Calculated properties

| crystal | space group | functional | remark | result | expt. |
|---|---|---|---|---|---|
| KIrS2 | R-3m | r²SCAN+rVV10 | - | density 6.24 g/cm³; cohesive energy 4.55 eV/atom | - |
| NaCuSb | F-43m | r2SCAN meta-GGA | - | least plasma energy over polarisations 5.50 eV; share of sunlight that a flat surface absorbs 38 %; plasmonic quality −ε1/ε2 at 555 nm 0.35; reflectance at 555 nm 28 %; transmittance of daylight through a film 10 nm thick 84 %; contrast of the reflectance between polarisations at 555 nm 0 points | - |
| CuAl2 | Pnma | DFT-LDA | - | calculated band gap 0.0 eV | CuAl2 (CuAl2 type, I4/mcm): band gap 0 eV (a metal, no gap) |
| MgNiZnGe | F-43m | r2SCAN meta-GGA | - | energy of formation 0.0 eV/atom | - |
| PrPt₂B₂C | I4/mmm | r²SCAN+rVV10 | 4f levels left out | calculated band gap 0.0 eV | band gap 0 eV (LuNi2B2C type, a metal, no gap) |
| CaTlGa | P-6m2 | DFT (PBE) | - | density 6.79 g/cm³; energy above competing phases 45 meV/atom; cohesive energy 2.55 eV/atom; states at Fermi level 0.20 per eV per atom | - |
| lautite (CuAsS) | - | r2SCAN meta-GGA | - | density 4.90 g/cm³; energy above competing phases -24 meV/atom; cohesive energy 3.48 eV/atom | CuAsS (lautite, Pna21): density 4.818 g/cm³ (calculated from X-ray cell) |
| ThAuGe | P3m1 | PBEsol with the coupling to phonons | - | Sommerfeld coefficient γ 8.30 mJ/(mol K²) | - |